1. Ti<sub>2</sub>Te<sub>3</sub> (0 1 0) surface (C2/m, no. 12), thickness t = 5.6 Å: r2SCAN+SOC work function φ 4.42 eV